TASK run on C on O's site near the interface of amorphous HfO2 on amorphous In2O3, 6.4 Å into the amorphous In2O3 from interface 1 (remark: one site in one model; shallow levels aren't counted; includes a wider rearrangement of the stack) finished: stable charge across the gap of amorphous In2O3 = 4 e